[DFT-LDA] WMoN2 (P3m1), +1.5% biaxial strain in the (0001) plane (remark: doubtful): strain energy = 9.210 meV atom⁻¹
[r2SCAN meta-GGA] BaIn2 (P4/nmm), -1.5% uniaxial strain along [110]: strain energy = 1.528 meV atom⁻¹, σ (uniaxial, tension positive) = -0.962 GPa
[SevenNet-0 (machine-learned potential)] Zn3SeTe2 (P3m1), +2% equibiaxial strain in (0001), other strain components zero: strain energy = 6.922 meV atom⁻¹, average in-plane stress (σxx + σyy)/2 (tensile > 0) = 1.917 GPa
[DFT (PBEsol)] GeSSe, sheet, -2% biaxial strain in its plane: strain energy = 9.327 meV atom⁻¹, average in-plane stress (tensile positive) = -2.251 N/m
[PET-MAD-S 1.6 (machine-learned potential)] ordered Hf0.75Ti0.25Si2 (C222), (001)-plane biaxial strain: +3%: strain energy = 23.96 meV atom⁻¹, average in-plane stress (σxx + σyy)/2 (tensile > 0) = 7.732 GPa
[PET-OMAD-S (machine-learned potential)] monoclinic HfO2 (P21/c), +1% [010] uniaxial strain: strain energy = 0.858 meV atom⁻¹, σ (uniaxial, tension positive) = 2.336 GPa
[r2SCAN+D3(BJ)] SnSSe (P-3m1), (0001)-plane biaxial strain: -2.4%: strain energy = 13.83 meV atom⁻¹, average in-plane stress (σxx + σyy)/2 (tensile > 0) = -3.905 GPa
[Tersoff (force field)] SiGe (Pmma), +0.5% biaxial strain in the (001) plane: strain energy = 0.497 meV atom⁻¹, average in-plane stress (σxx + σyy)/2 (tensile > 0) = 0.746 GPa
[PET-OMat-S (machine-learned potential)] Co3NiB2 (Fmm2), +1.5% [010] uniaxial strain: strain energy = 1.900 meV atom⁻¹, σ (uniaxial, tension positive) = 4.721 GPa
[PET-OMat-S (machine-learned potential)] Hf2Nb3C2N3 (C2/m), [010]–[100] shear strain: +4.5%: strain energy = 14.25 meV atom⁻¹, shearing stress = 8.642 GPa
[MACE-MPA-0 (machine-learned potential)] LaAlO3 (I4/mcm), [110]–[001] shear strain: +4.5%: strain energy = 7.402 meV atom⁻¹, shearing stress = 5.857 GPa
[PET-OMat-S (machine-learned potential)] Ti2Ta2Co5Ni (P4mm), -1% [001] uniaxial strain: strain energy = 0.818 meV atom⁻¹, σ (uniaxial, tension positive) = -1.947 GPa
[PET-OMAD-S (machine-learned potential)] ordered Hf0.25Zr0.5Ti0.25Si (Pm), (001)-plane biaxial strain: -1%: strain energy = 3.174 meV atom⁻¹, average in-plane stress (σxx + σyy)/2 (tensile > 0) = -3.135 GPa
[DFT-LDA] t-Se, (0001)-plane biaxial strain: -2%: strain energy = 3.591 meV atom⁻¹, average in-plane stress (σxx + σyy)/2 (tensile > 0) = -1.056 GPa
[PET-OMat-S+D3(BJ) (machine-learned potential)] ordered ZrBr2.5Cl1.5 (P1), +2.4% equibiaxial strain in (010), other strain components zero: strain energy = 3.301 meV atom⁻¹, average in-plane stress (σxx + σyy)/2 (tensile > 0) = 0.651 GPa
[DFT-LDA] ordered Hf0.5Zr0.5S2, sheet, +1.2% uniaxial strain along the shortest lattice vector: strain energy = 1.379 meV atom⁻¹, uniaxial stress (tension positive) = 0.981 N/m
[MACE-MPA-0 (machine-learned potential)] ordered In0.5Ga1.5O3 (Cm), (010)-plane biaxial strain: +3%: strain energy = 16.89 meV atom⁻¹, average in-plane stress (σxx + σyy)/2 (tensile > 0) = 7.349 GPa
[DFT (PBE)] Ti4CrC5 (R-3m), (0001)-plane biaxial strain: -1.5%: strain energy = 7.775 meV atom⁻¹, average in-plane stress (σxx + σyy)/2 (tensile > 0) = -8.785 GPa
[DFT (PBEsol)] BaAl2B2O7 (R32), (0001)-plane biaxial strain: -1.5%: strain energy = 3.423 meV atom⁻¹, average in-plane stress (σxx + σyy)/2 (tensile > 0) = -2.254 GPa
[PET-OMAD-S+D3(BJ) (machine-learned potential)] ordered In0.8Ga0.2As0.6Sb0.4 (Cm), +1.6% equibiaxial strain in (010), other strain components zero: strain energy = 5.505 meV atom⁻¹, average in-plane stress (σxx + σyy)/2 (tensile > 0) = 1.864 GPa
[DFT (PBEsol)] wurtzite AlN, +0.75% [11-20] uniaxial strain: strain energy = 0.550 meV atom⁻¹, σ (uniaxial, tension positive) = 2.332 GPa
[DFT-LDA] Ba2AgAuBi2 (P-6m2), uniaxial strain ∥ [0001]: -3%, transverse dimensions constant: strain energy = 4.937 meV atom⁻¹, σ (uniaxial, tension positive) = -1.578 GPa
[MACE-MPA-0 (machine-learned potential)] ordered Sn0.5Si0.5C (P3m1), -2.25% equibiaxial strain in (0001), other strain components zero: strain energy = 16.51 meV atom⁻¹, average in-plane stress (σxx + σyy)/2 (tensile > 0) = -8.922 GPa
[PBE+D4] GaBNP (P-6m2), +1.2% biaxial strain in the (0001) plane: strain energy = 7.564 meV atom⁻¹, average in-plane stress (σxx + σyy)/2 (tensile > 0) = 6.667 GPa
[PET-OMAD-S+D3(BJ) (machine-learned potential)] Y3InGa3AlN8 (Pm), +3% [001] uniaxial strain: strain energy = 4.393 meV atom⁻¹, σ (uniaxial, tension positive) = 3.694 GPa
[PBE+D3(BJ)] ordered W0.5Mo0.5Te2 (P21/m), +1.2% [100] uniaxial strain: strain energy = 1.494 meV atom⁻¹, σ (uniaxial, tension positive) = 1.623 GPa
[DFT (PBE)] ordered GaSe0.5S0.5, sheet, +3% in-plane biaxial strain: strain energy = 13.13 meV atom⁻¹, average in-plane stress (tensile positive) = 2.359 N/m
[DFT (PBEsol)] HfNiGe (F-43m), (001)-plane biaxial strain: -1%: strain energy = 3.185 meV atom⁻¹, average in-plane stress (σxx + σyy)/2 (tensile > 0) = -3.126 GPa
[MACE-MPA-0 (machine-learned potential)] rhombohedral BiFeO3 (R3c), +2% uniaxial strain along [0001] (remark: not the ground state): strain energy = 1.949 meV atom⁻¹, σ (uniaxial, tension positive) = 2.418 GPa
[DFT (PBE)] α-alane (AlH3), (10-10)-plane biaxial strain: -1.5%: strain energy = 1.326 meV atom⁻¹, average in-plane stress (σxx + σyy)/2 (tensile > 0) = -1.693 GPa
[rigid-ion Morse (force field)] anatase-type SnO2 (I41/amd), -4.5% biaxial strain in the (100) plane, other dimensions held: strain energy = 77.38 meV atom⁻¹, average in-plane stress (σxx + σyy)/2 (tensile > 0) = -23.45 GPa
[SevenNet-0 (machine-learned potential)] ScInN2 (C2/m), +0.75% shear strain between [001] and [010]: strain energy = 0.189 meV atom⁻¹, shearing stress = 0.657 GPa